{"compound": "CuHfSi2", "space_group": "P4/nmm", "method": "PBEsol+SOC", "Fermi-surface rms of the electron group velocity [×10⁶ m/s]": 0.55, "ħω_ln [meV]": 23, "coupling-weighted RMS phonon energy [meV]": 28, "EPC constant λ × second moment of the phonon energy ⟨ω²⟩ [meV²]": 280, "phonon energy at 50% of the integrated e-ph coupling strength λ [meV]": 23, "ħω_max [meV]": 48}